A sheet of Nb3Te2 (I4/mmm) (1 layer) was studied in LDA, where its work function equals 4.06 eV.
Ni replacing Co in C15 HfCo₂ (substitution level 1/16) was studied in r²SCAN, where its substitution energy equals 0.00 eV.